Calculated properties

Sb (P4/mmm) was studied in r2SCAN meta-GGA, where its density equals 6.863 g cm⁻³, its nearest-neighbor distance averaged over all atoms equals 3.085 angstrom, its a equals 3.090 angstrom, its lattice parameter c equals 3.085 angstrom and its shortest Sb nearest-neighbor distance equals 3.085 angstrom. Experiment gives Sb (R-3m) a density of 6691 kg/m³ (293 K).
Within GFN1-xTB (tight binding), Nb2S3Se (P3m1) (at 1.5 GPa) is found to have a N(E) within ~0.2 eV of EF of 1.446 states/eV per atom.
TlLi3H8N4 (I-4) was studied in DFT-LDA (remark: doubtful: it includes the strain energy of another functional's geometry), where its heat of formation equals -0.52 eV atom⁻¹.
Within GGA-PBE, HgMnS2 (Cm) is found to have a maximum atom-resolved spin moment of 4.163 Bohr magnetons.
Within SevenNet-l3i5 (machine-learned potential), thortveitite-type O7Sc2Si2 (-2% biaxial strain in the (001) plane) is found to have an energy relative to the unstrained structure of 6.909 meV atom⁻¹ and a mean in-plane normal stress in the tension-positive convention of -4.745 GPa.
AlGaP2 (R3m) (-2.25% biaxial strain in the (11-20) plane) was studied in GFN1-xTB (tight binding), where its volume per atom equals 21.3 Å3/atom.
BaO3Ti (Pm-3m) (on the lattice of BaTaO3) was studied in PET-OMat-S (machine-learned potential), where its isotropic shear modulus μ (Hill approximation) equals 83.80 GPa, its Young's modulus (Voigt–Reuss–Hill average) equals 202.9 GPa, its stiffness matrix element C11 equals 197.8 GPa, its stiffness matrix element C12 equals 76.49 GPa, its stiffness matrix element C44 equals 104.1 GPa and its polycrystalline Poisson's ratio ν (Hill average) equals 0.211. When unstrained BaO3Ti (cubic, Pm-3m) is measured, the Young's modulus is 120 GPa (ceramic, above Tc), the C11 is 214 GPa, the C12 is 140 GPa and the C44 is 119 GPa. When unstrained BaO3Ti (tetragonal, P4mm) is measured, the shear modulus is 67 GPa (polycrystal, 293 K) and the Poisson's ratio is 0.332 (293 K, polycrystal average from single-crystal data).
Sc3C2Cl (P-3m1) was studied in GGA-PBEsol, where its lowest optical phonon frequency at Γ (imaginary shown as negative) equals 109.0 cm-1.